Relaxed structures from a DFT study of N on O's site near the interface of SiO2 on the polar faces of Al0.25Ga0.75N

They can include metastable forms and reference structures, such as a clean host or a free molecule. Learned potentials proposed many of the starting structures, and made any amorphous part.

A periodic cell (Al20Ga59H6N76O72Si33, charge +1), relaxed in r2SCAN:
266
Lattice="11.4786 0 0 -0.4415 11.4701 0 0.8757 -0.6175 24.9292" pbc="T T T"
N 8.463 7.152 0.472
N 2.3 8.772 0.525
N 4.587 11.014 0.547
N 5.378 7.912 0.627
N 1.856 0.314 0.737
N 9.386 4.126 0.663
N 6.224 4.88 0.735
N 3.276 5.695 0.706
N 0.138 6.39 0.694
N 7.204 1.879 0.834
N 1.024 3.343 0.817
N 10.754 9.52 0.789
N 7.761 10.292 0.826
N 10.356 1.097 0.887
N 4.116 2.655 0.936
Ga 10.271 7.672 1.219
Ga 6.763 0.059 1.311
Ga 3.716 0.8 1.281
Ga 11.134 4.641 1.344
Ga 8.02 5.378 1.255
Ga 1.874 6.96 1.34
Ga 7.206 8.488 1.296
Ga 4.094 9.281 1.268
Al 1.036 10.004 1.287
Al 0.586 1.59 1.4
Ga 8.996 2.355 1.386
Ga 2.769 3.924 1.422
Al 5.006 6.151 1.373
Al 9.472 10.816 1.398
Ga 5.895 3.143 1.479
N 3.703 0.819 3.25
N 8.023 5.421 3.231
N 10.261 7.69 3.191
N 7.138 8.454 3.236
N 4.097 9.196 3.23
N 1.088 9.951 3.185
N 6.754 0.063 3.267
N 0.625 1.602 3.268
N 8.964 2.372 3.324
N 2.795 3.97 3.343
N 11.157 4.652 3.276
N 4.99 6.197 3.263
N 1.953 6.975 3.278
N 9.434 10.761 3.272
N 5.897 3.181 3.389
Ga 1.935 0.297 3.876
Ga 10.318 1.09 3.907
Ga 4.111 2.621 3.932
Ga 1.019 3.392 3.934
Ga 9.376 4.174 3.922
Al 6.307 4.948 3.917
Al 3.253 5.713 3.921
Ga 0.135 6.444 3.889
Ga 8.499 7.196 3.888
Al 5.415 7.959 3.88
Al 2.367 8.733 3.893
Ga 10.763 9.473 3.858
Ga 7.646 10.253 3.896
Ga 4.563 11.003 3.917
Ga 7.197 1.845 3.953
N 1.927 0.316 5.812
N 10.31 1.089 5.839
N 6.313 4.951 5.807
N 3.224 5.73 5.811
N 0.172 6.426 5.848
N 8.512 7.225 5.835
N 5.404 8.003 5.78
N 2.393 8.715 5.806
N 10.763 9.489 5.798
N 7.18 1.816 5.885
N 4.104 2.623 5.867
N 0.984 3.416 5.861
N 9.43 4.19 5.861
N 7.611 10.289 5.851
N 4.587 10.988 5.874
Al 1.917 6.958 6.426
Ga 9.419 10.76 6.442
Al 6.756 0.067 6.479
Ga 3.688 0.82 6.48
Ga 0.603 1.598 6.47
Ga 8.971 2.373 6.451
Ga 5.887 3.163 6.486
Ga 2.771 3.931 6.457
Al 11.172 4.669 6.453
Ga 8.069 5.441 6.516
Ga 5.003 6.223 6.513
Ga 10.29 7.722 6.462
Ga 7.168 8.488 6.497
Al 4.13 9.234 6.455
Ga 1.043 10.008 6.457
N 11.177 4.648 8.333
N 1.923 6.943 8.321
N 6.754 0.091 8.374
N 3.664 0.869 8.432
N 0.64 1.559 8.408
N 8.969 2.367 8.368
N 5.857 3.209 8.437
N 2.804 3.898 8.389
N 10.269 7.755 8.403
N 4.168 9.216 8.366
N 1.059 10.073 8.416
N 9.43 10.751 8.376
N 8.029 5.428 8.465
N 5.053 6.228 8.501
N 7.127 8.467 8.457
Ga 0.111 6.446 8.943
Ga 2.371 8.739 8.928
Al 1.945 0.349 9.044
Ga 10.299 1.085 8.976
Ga 7.201 1.893 9.029
Al 4.111 2.659 8.95
Ga 1.024 3.372 9.04
Ga 9.409 4.148 9.022
Ga 3.265 5.666 9.04
Ga 7.652 10.268 9.008
Ga 4.557 11.026 9.03
Al 6.316 4.932 9.139
Ga 8.506 7.226 9.109
Ga 10.768 9.522 9.078
Al 5.416 7.995 9.155
N 4.084 2.71 10.79
N 10.293 1.108 10.878
N 9.428 4.093 10.933
N 0.146 6.477 10.862
N 2.353 8.671 10.866
N 7.688 10.283 10.925
N 1.978 0.372 10.988
N 7.25 1.906 10.977
N 0.989 3.295 10.984
N 3.197 5.705 11.026
N 8.527 7.237 11.048
N 4.528 11.013 11.021
N 6.315 4.919 11.097
N 5.339 8.074 11.141
N 10.82 9.569 11.075
Al 1.866 6.935 11.204
Ga 6.791 0.107 11.533
Ga 3.783 0.98 11.484
Ga 11.194 4.66 11.523
Ga 9.428 10.823 11.548
Al 0.543 1.526 11.561
Al 9.017 2.359 11.564
Ga 5.818 3.073 11.604
Ga 1.17 10.039 11.585
Ga 2.744 3.874 11.67
Ga 8.159 5.4 11.672
Ga 10.324 7.729 11.742
Ga 7.213 8.534 11.7
Al 3.937 9.325 11.665
Ga 4.977 6.209 11.793
O 5.098 2.036 13.078
O 2.668 9.771 13.11
O 11.715 0.929 13.176
H 2.789 3.754 13.189
O 6.945 -0.054 13.304
O 9.323 2.134 13.255
O 11.416 5.147 13.254
H 10.54 7.855 13.252
O 8.722 5.285 13.382
O 7.516 8.921 13.468
O 5.022 6.066 13.617
O 9.086 11.04 13.764
Si 10.307 1.082 13.971
Si 7.497 10.415 14.06
Si 10.114 5.259 14.188
O 3.34 7.762 14.618
Si 5.247 2.336 14.683
Si 3.02 9.334 14.689
O 6.429 3.473 14.795
O 4.377 10.153 14.917
Si 4.187 6.409 14.951
O 3.79 2.792 15.227
O 10.182 4.022 15.221
O 3.024 5.299 15.223
O 10.146 6.578 15.171
O 10.664 1.482 15.496
O 5.668 1.083 15.607
O 6.915 10.487 15.583
O 1.194 3.274 15.674
Si 2.713 3.83 15.837
O 1.914 9.581 15.845
O 7.81 5.629 15.918
Si 5.382 10.974 15.879
Si 11.108 2.981 16.004
Si 7.169 4.119 16.091
O 5.109 6.636 16.308
Si 9.007 6.711 16.292
O 8.679 8.308 16.519
O 10.956 9.684 16.683
O 8.175 3.046 16.765
O 5.972 4.332 17.174
Si 1.012 9.504 17.201
O 2.931 3.955 17.416
Si 9.496 9.435 17.366
O 4.876 10.616 17.375
O 10.677 3.099 17.576
O 8.633 10.79 17.639
Si 5.658 5.848 17.651
O 9.542 6.243 17.753
Si 9.125 3.017 18.088
O 1.206 8.123 18.077
O 1.429 10.739 18.192
O 6.99 6.354 18.486
O 4.451 5.777 18.716
Si 3.187 4.762 18.765
Si 5.376 -0.346 18.908
O 8.944 1.642 18.899
Si 8.495 5.841 18.924
O 9.884 8.957 18.874
Si 8.487 0.105 18.958
O 6.904 0.054 19.142
O 4.472 0.995 19.096
O 8.645 4.229 19.073
O 1.928 5.716 19.103
Si 1.472 7.226 19.424
Si 1.639 -0.17 19.704
O 3.481 3.575 19.81
O 2.063 1.38 19.902
O 4.454 9.877 19.872
Si 3.58 1.985 20.042
O 11.604 -0.489 20.146
Si 9.948 9.914 20.191
O 8.958 6.554 20.3
O 2.65 7.963 20.29
O 8.63 10.825 20.278
O 11.635 7.008 20.359
Si 3.24 9.372 20.819
O 2.122 10.512 20.772
Si 10.213 7.212 21.082
O 10.047 8.805 21.351
O 4.311 1.972 21.485
O 5.871 -0.129 22.035
Si 5.26 1.25 22.546
O 10.133 6.521 22.59
N 3.485 9.243 22.636
O 6.028 8.584 23
O 11.473 4.223 23.231
O 5.431 4.493 23.173
O 1.775 7.157 23.238
O 2.246 9.86 23.277
O 1.518 0.774 23.419
O 10.154 1.895 23.363
O 6.382 2.097 23.35
O 8.799 4.167 23.373
O 2.745 4.555 23.352
O 7.353 6.242 23.354
O 4.44 6.747 23.543
Ga 5.909 10.335 23.452
O 8.619 8.3 23.557
O 10.275 10.322 23.599
O 7.667 10.848 23.574
O 4.149 0.708 23.684
Ga 7.027 3.814 23.715
Ga 1.184 5.477 23.679
Si 8.932 6.719 23.662
Si 3.099 7.915 23.683
Ga 11.246 0.562 23.843
Si 10.194 3.441 23.779
Si 6.134 7.247 23.798
Si 2.768 -0.068 23.914
Si 4.145 5.051 23.864
Si 8.805 9.828 23.983
H 8.048 1.245 24.737
H 1.936 2.747 24.722
H 11.578 8.979 24.695
H 5.093 2.085 24.853

A periodic cell (Al20Ga59H6N76O72Si33, charge +3), relaxed in r2SCAN:
266
Lattice="11.4786 0 0 -0.4415 11.4701 0 0.8757 -0.6175 24.9292" pbc="T T T"
N 8.377 7.18 0.443
N 2.257 8.792 0.527
N 5.323 7.941 0.59
N 4.56 11.02 0.582
N 9.342 4.142 0.657
N 6.178 4.869 0.73
N 3.22 5.662 0.733
N 0.093 6.42 0.675
N 1.813 0.347 0.818
N 0.972 3.35 0.832
N 10.703 9.533 0.816
N 7.707 10.296 0.815
N 10.308 1.097 0.891
N 7.167 1.874 0.854
N 4.069 2.655 0.951
Ga 7.97 5.387 1.234
Ga 10.219 7.683 1.203
Ga 3.659 0.817 1.312
Ga 11.095 4.666 1.323
Ga 1.845 6.97 1.3
Ga 7.141 8.495 1.293
Ga 4.032 9.272 1.272
Al 0.985 10.026 1.322
Ga 6.74 0.067 1.368
Al 0.531 1.609 1.425
Ga 8.963 2.371 1.382
Ga 2.716 3.919 1.448
Al 4.949 6.138 1.359
Al 9.421 10.823 1.405
Ga 5.849 3.141 1.495
N 7.986 5.431 3.223
N 10.218 7.699 3.188
N 7.096 8.463 3.236
N 4.061 9.203 3.233
N 1.048 9.958 3.215
N 6.721 0.067 3.3
N 3.672 0.823 3.275
N 0.578 1.613 3.295
N 8.928 2.383 3.329
N 11.123 4.668 3.27
N 4.956 6.206 3.256
N 1.918 6.985 3.266
N 9.389 10.768 3.284
N 5.86 3.184 3.403
N 2.758 3.968 3.37
Ga 1.896 0.307 3.885
Ga 10.276 1.098 3.913
Ga 4.076 2.626 3.945
Ga 0.977 3.405 3.94
Ga 9.345 4.188 3.908
Al 6.272 4.958 3.908
Al 3.214 5.723 3.91
Ga 0.106 6.458 3.872
Ga 8.463 7.202 3.877
Al 5.377 7.963 3.879
Al 2.329 8.734 3.895
Ga 10.723 9.477 3.858
Ga 7.613 10.251 3.91
Ga 4.524 11.004 3.931
Ga 7.168 1.858 3.961
N 1.9 0.325 5.827
N 6.285 4.96 5.808
N 3.197 5.741 5.812
N 0.145 6.441 5.848
N 8.485 7.234 5.836
N 5.376 8.011 5.785
N 2.367 8.724 5.816
N 10.735 9.499 5.808
N 10.281 1.095 5.852
N 7.156 1.823 5.896
N 4.078 2.63 5.883
N 0.956 3.427 5.874
N 9.404 4.2 5.861
N 7.586 10.292 5.867
N 4.56 10.993 5.889
Ga 8.944 2.383 6.447
Ga 2.748 3.943 6.449
Al 11.147 4.685 6.444
Al 1.893 6.969 6.423
Ga 9.393 10.766 6.444
Al 6.729 0.073 6.482
Ga 3.663 0.827 6.484
Ga 0.577 1.607 6.468
Ga 5.862 3.171 6.481
Ga 8.042 5.449 6.5
Ga 4.974 6.231 6.507
Ga 10.265 7.73 6.452
Ga 7.138 8.492 6.494
Al 4.103 9.241 6.463
Ga 1.019 10.015 6.458
N 11.159 4.668 8.336
N 1.905 6.956 8.332
N 6.738 0.096 8.383
N 3.649 0.877 8.44
N 0.623 1.568 8.413
N 8.953 2.376 8.372
N 5.841 3.215 8.438
N 2.789 3.912 8.391
N 10.251 7.773 8.411
N 4.15 9.223 8.379
N 1.041 10.083 8.428
N 9.414 10.761 8.386
N 8.013 5.439 8.459
N 5.035 6.237 8.505
N 7.108 8.476 8.464
Al 4.097 2.664 8.946
Ga 0.103 6.461 8.931
Ga 2.356 8.754 8.944
Al 1.935 0.36 9.049
Ga 10.289 1.094 8.978
Ga 7.184 1.899 9.026
Ga 1.014 3.38 9.018
Ga 9.394 4.159 9.008
Ga 3.25 5.677 9.04
Ga 7.639 10.277 9.011
Ga 4.537 11.033 9.038
Al 6.298 4.937 9.126
Ga 8.491 7.233 9.092
Ga 10.761 9.537 9.085
Al 5.396 8.001 9.161
N 4.066 2.729 10.792
N 10.284 1.119 10.88
N 9.426 4.101 10.927
N 0.122 6.515 10.863
N 2.342 8.69 10.889
N 7.682 10.292 10.927
N 1.975 0.395 10.993
N 7.239 1.915 10.975
N 0.971 3.316 10.965
N 3.182 5.719 11.039
N 8.509 7.253 11.04
N 4.519 11.026 11.03
N 6.312 4.922 11.083
N 10.815 9.597 11.102
Al 1.855 6.958 11.229
N 5.329 8.083 11.153
Ga 6.772 0.117 11.534
Ga 3.78 0.998 11.513
Ga 11.188 4.678 11.5
Al 0.54 1.546 11.554
Al 8.998 2.365 11.574
Ga 5.806 3.085 11.605
Ga 1.178 10.072 11.622
Ga 9.41 10.842 11.585
Ga 2.733 3.892 11.651
Ga 8.129 5.416 11.658
Ga 10.297 7.753 11.712
Ga 7.19 8.552 11.706
Al 3.927 9.343 11.69
Ga 4.973 6.219 11.796
O 5.086 2.023 13.06
O 2.669 9.828 13.129
O 11.733 0.971 13.172
H 2.703 3.733 13.179
O 11.456 5.18 13.221
O 6.986 -0.047 13.296
O 9.328 2.156 13.258
O 8.773 5.286 13.34
H 10.436 7.894 13.253
O 7.562 8.937 13.459
O 5.102 5.995 13.602
O 9.128 11.057 13.722
Si 10.327 1.114 13.968
Si 7.546 10.433 14.055
Si 10.162 5.273 14.168
O 3.434 7.755 14.432
Si 5.265 2.344 14.668
O 6.46 3.474 14.734
Si 3.102 9.314 14.674
Si 4.222 6.398 14.896
O 4.472 10.123 14.869
O 3.024 5.316 15.13
O 10.183 6.606 15.121
O 3.823 2.829 15.22
O 10.23 4.042 15.187
O 10.674 1.501 15.493
O 5.681 1.083 15.578
O 1.221 3.27 15.613
O 6.998 10.53 15.578
Si 2.722 3.865 15.796
O 7.835 5.677 15.832
Si 5.445 10.977 15.845
O 2.09 9.445 15.92
Si 11.147 2.995 15.989
Si 7.194 4.157 16.022
O 5.087 6.654 16.28
Si 9.036 6.741 16.257
O 8.799 8.347 16.498
O 8.218 3.105 16.689
O 11.157 9.601 16.727
O 5.991 4.362 17.097
Si 1.19 9.337 17.279
O 4.973 10.588 17.331
O 2.876 4.063 17.366
Si 9.671 9.423 17.369
O 10.706 3.152 17.547
Si 5.659 5.859 17.618
O 8.866 10.817 17.587
O 9.556 6.232 17.704
Si 9.143 3.057 18.03
O 1.3 7.913 18.099
O 1.682 10.483 18.336
O 7.004 6.375 18.425
O 4.472 5.752 18.702
O 8.951 1.675 18.809
Si 3.235 4.701 18.778
Si 8.684 0.104 18.901
Si 8.501 5.846 18.88
O 10.005 8.947 18.89
Si 5.142 10.992 18.882
O 8.633 4.237 19.029
O 7.124 -0.147 19.111
O 4.699 0.849 19.18
O 1.986 5.578 19.316
Si 1.537 7.113 19.515
O 3.631 3.417 19.655
Si 1.939 -0.403 19.848
O 4.747 9.653 19.761
O 2.251 1.182 19.926
Si 3.733 1.86 20.02
O 9.388 -0.499 20.234
Si 10.118 9.879 20.225
O 8.979 6.539 20.255
O 2.747 7.889 20.305
O 11.669 7.001 20.438
O 11.501 10.694 20.353
Si 3.602 9.176 20.78
O 2.55 10.396 20.909
Si 10.201 7.19 21.089
O 9.975 8.767 21.375
O 4.368 1.963 21.501
O 5.721 -0.278 22.072
N 4.11 8.696 22.49
Si 5.194 1.162 22.583
O 10.026 6.547 22.608
O 5.514 8.592 22.928
O 11.389 4.301 23.227
O 1.729 7.221 23.197
O 5.286 4.088 23.27
O 7.24 6.235 23.276
O 1.474 0.74 23.428
O 6.424 1.859 23.388
O 10.141 1.899 23.368
O 8.714 4.117 23.366
O 2.664 4.52 23.382
O 4.536 6.48 23.52
O 8.346 8.313 23.523
O 7.633 10.834 23.502
Si 8.806 6.738 23.64
O 2.078 9.763 23.574
O 10.22 10.284 23.606
Ga 5.888 10.448 23.593
O 4.071 0.628 23.704
Ga 6.977 3.653 23.725
Ga 1.161 5.522 23.652
Si 2.796 8.292 23.684
Ga 11.204 0.541 23.839
Si 10.15 3.454 23.764
Si 5.982 7.138 23.782
Si 4.103 4.93 23.875
Si 2.673 -0.139 23.98
Si 8.746 9.812 23.975
H 1.902 2.752 24.736
H 11.543 9.014 24.724
H 8 1.235 24.758
H 5.018 2.088 24.867

A periodic cell (Al20Ga59H6N76O72Si33, charge +2, net moment 1 μB), relaxed in r2SCAN:
266
Lattice="11.4786 0 0 -0.4415 11.4701 0 0.8757 -0.6175 24.9292" pbc="T T T"
N 8.378 7.177 0.448
N 2.258 8.787 0.529
N 5.325 7.936 0.593
N 4.561 11.017 0.587
N 9.343 4.138 0.656
N 6.179 4.863 0.73
N 3.221 5.656 0.734
N 0.094 6.415 0.675
N 1.812 0.342 0.819
N 0.973 3.344 0.831
N 10.705 9.53 0.816
N 7.709 10.293 0.814
N 10.309 1.093 0.891
N 7.168 1.869 0.855
N 4.072 2.65 0.955
Ga 7.971 5.381 1.243
Ga 10.221 7.679 1.213
Ga 3.659 0.814 1.323
Ga 11.095 4.661 1.329
Ga 1.846 6.962 1.308
Ga 7.143 8.492 1.303
Ga 4.033 9.268 1.281
Al 0.985 10.022 1.331
Ga 6.743 0.064 1.379
Al 0.531 1.605 1.432
Ga 8.963 2.368 1.389
Al 4.95 6.131 1.366
Al 9.422 10.82 1.412
Ga 5.85 3.136 1.503
Ga 2.716 3.913 1.455
N 7.986 5.426 3.224
N 10.219 7.694 3.188
N 7.096 8.459 3.238
N 4.061 9.198 3.235
N 1.049 9.954 3.217
N 6.722 0.063 3.303
N 3.673 0.819 3.279
N 0.579 1.609 3.296
N 8.929 2.38 3.329
N 11.123 4.662 3.269
N 4.957 6.202 3.257
N 1.919 6.98 3.267
N 9.389 10.765 3.284
N 5.861 3.181 3.406
N 2.758 3.963 3.371
Ga 1.895 0.304 3.896
Ga 10.276 1.095 3.922
Ga 0.976 3.401 3.949
Ga 9.345 4.184 3.918
Al 6.273 4.953 3.918
Al 3.215 5.717 3.918
Ga 0.105 6.452 3.882
Ga 8.464 7.197 3.886
Al 5.378 7.958 3.887
Al 2.329 8.729 3.903
Ga 10.721 9.474 3.868
Ga 7.614 10.248 3.921
Ga 4.525 11 3.941
Ga 7.169 1.856 3.971
Ga 4.077 2.623 3.956
N 1.902 0.319 5.83
N 6.287 4.955 5.81
N 3.199 5.735 5.813
N 0.148 6.433 5.848
N 8.485 7.229 5.836
N 5.377 8.005 5.786
N 2.369 8.717 5.815
N 10.736 9.492 5.808
N 10.281 1.091 5.854
N 7.157 1.819 5.9
N 4.08 2.625 5.886
N 0.956 3.422 5.875
N 9.405 4.195 5.861
N 7.586 10.288 5.869
N 4.562 10.987 5.892
Al 1.895 6.961 6.43
Al 6.733 0.069 6.492
Ga 3.664 0.821 6.494
Ga 0.577 1.602 6.477
Ga 8.947 2.379 6.459
Ga 5.864 3.167 6.493
Ga 2.747 3.937 6.461
Al 11.147 4.677 6.455
Ga 8.045 5.444 6.512
Ga 4.976 6.224 6.517
Ga 10.265 7.724 6.462
Ga 7.141 8.487 6.504
Al 4.105 9.234 6.469
Ga 1.02 10.008 6.464
Ga 9.395 10.762 6.453
N 11.16 4.656 8.338
N 1.91 6.946 8.329
N 6.739 0.091 8.385
N 3.651 0.87 8.444
N 0.625 1.561 8.415
N 8.955 2.371 8.378
N 5.844 3.21 8.444
N 2.792 3.903 8.396
N 10.253 7.759 8.407
N 4.152 9.215 8.38
N 1.044 10.073 8.426
N 9.416 10.755 8.386
N 8.015 5.43 8.464
N 5.038 6.23 8.508
N 7.111 8.468 8.465
Ga 0.102 6.453 8.941
Ga 2.357 8.741 8.944
Al 1.933 0.351 9.046
Ga 10.287 1.088 8.982
Ga 7.187 1.894 9.035
Al 4.098 2.66 8.955
Ga 1.014 3.376 9.032
Ga 9.395 4.154 9.02
Ga 3.251 5.669 9.049
Ga 7.639 10.269 9.013
Ga 4.543 11.026 9.041
Al 6.303 4.931 9.136
Ga 8.493 7.227 9.103
Ga 10.756 9.525 9.082
Al 5.401 7.995 9.164
N 4.079 2.712 10.797
N 10.291 1.111 10.884
N 9.43 4.092 10.939
N 0.137 6.49 10.86
N 2.346 8.675 10.889
N 7.684 10.283 10.927
N 1.975 0.376 10.989
N 7.247 1.905 10.982
N 0.986 3.302 10.973
N 3.192 5.707 11.043
N 8.521 7.238 11.045
N 4.525 11.013 11.032
N 6.319 4.914 11.09
N 10.814 9.576 11.083
Al 1.86 6.939 11.228
N 5.335 8.073 11.154
Ga 6.783 0.107 11.539
Ga 3.779 0.98 11.492
Ga 11.2 4.667 11.508
Al 0.546 1.537 11.554
Al 9.008 2.355 11.575
Ga 5.815 3.074 11.608
Ga 1.166 10.049 11.59
Ga 9.421 10.827 11.563
Ga 2.74 3.874 11.673
Ga 8.146 5.409 11.666
Ga 10.314 7.735 11.731
Ga 7.205 8.538 11.702
Al 3.934 9.329 11.689
Ga 4.981 6.205 11.797
O 5.111 2.031 13.078
O 2.703 9.792 13.136
O 11.744 0.968 13.177
H 2.763 3.717 13.191
O 11.462 5.165 13.232
O 6.989 -0.063 13.304
O 9.33 2.139 13.263
H 10.516 7.862 13.25
O 8.776 5.285 13.359
O 7.569 8.916 13.461
O 5.109 5.993 13.609
O 9.139 11.041 13.722
Si 10.334 1.097 13.964
Si 7.56 10.414 14.045
Si 10.171 5.263 14.178
O 3.446 7.739 14.495
Si 5.287 2.337 14.68
Si 3.12 9.303 14.684
O 6.476 3.471 14.766
Si 4.244 6.379 14.914
O 4.485 10.116 14.896
O 10.231 4.018 15.19
O 3.05 5.298 15.164
O 10.199 6.579 15.155
O 3.846 2.804 15.254
O 10.682 1.48 15.495
O 5.715 1.075 15.589
O 1.233 3.253 15.614
O 7.024 10.512 15.578
Si 2.736 3.841 15.805
Si 5.478 10.969 15.845
O 7.852 5.652 15.879
O 2.09 9.456 15.922
Si 11.155 2.977 15.981
Si 7.214 4.134 16.055
O 5.125 6.625 16.295
Si 9.06 6.717 16.281
O 8.806 8.323 16.526
O 8.233 3.074 16.721
O 11.154 9.604 16.742
O 6.016 4.331 17.14
Si 1.192 9.341 17.277
O 5.02 10.587 17.342
O 2.875 4.026 17.383
Si 9.67 9.408 17.386
O 10.732 3.133 17.549
Si 5.68 5.835 17.636
O 8.854 10.794 17.617
O 9.575 6.222 17.737
Si 9.176 3.038 18.047
O 1.305 7.919 18.104
O 1.685 10.486 18.339
O 7.016 6.35 18.464
O 4.477 5.74 18.706
O 9.001 1.66 18.84
Si 3.238 4.691 18.778
Si 5.599 -0.468 18.887
Si 8.694 0.097 18.93
Si 8.519 5.827 18.903
O 10.018 8.935 18.907
O 8.666 4.218 19.05
O 7.128 -0.112 19.154
O 4.692 0.847 19.174
O 1.991 5.576 19.309
Si 1.544 7.11 19.513
O 3.63 3.42 19.679
Si 1.942 -0.402 19.85
O 4.759 9.657 19.762
O 2.253 1.182 19.938
Si 3.737 1.86 20.025
Si 10.129 9.867 20.239
O 8.992 6.522 20.282
O 2.76 7.883 20.304
O 8.947 10.947 20.261
O 11.683 6.991 20.448
O 11.505 10.694 20.36
Si 3.607 9.176 20.769
O 2.555 10.39 20.906
Si 10.217 7.178 21.104
O 9.999 8.755 21.39
O 4.384 1.955 21.499
O 5.701 -0.297 22.089
N 4.12 8.664 22.482
Si 5.197 1.154 22.59
O 10.041 6.542 22.627
O 5.512 8.586 22.929
O 11.392 4.293 23.226
O 1.729 7.218 23.196
O 5.288 4.08 23.273
O 7.245 6.233 23.278
O 1.472 0.725 23.421
O 6.433 1.846 23.389
O 10.146 1.895 23.364
O 8.713 4.107 23.363
O 2.667 4.521 23.379
O 4.54 6.474 23.521
O 8.352 8.309 23.521
O 7.638 10.827 23.494
Si 8.811 6.736 23.649
O 2.111 9.765 23.564
O 10.223 10.28 23.605
Ga 5.895 10.454 23.606
O 4.064 0.649 23.713
Ga 6.978 3.64 23.732
Ga 1.161 5.516 23.659
Si 2.796 8.283 23.693
Ga 11.204 0.537 23.845
Si 10.15 3.448 23.766
Si 5.986 7.13 23.79
Si 4.107 4.923 23.879
Si 2.678 -0.137 23.984
Si 8.75 9.807 23.978
H 1.903 2.747 24.736
H 11.542 9.01 24.724
H 7.999 1.231 24.76
H 5.018 2.083 24.872
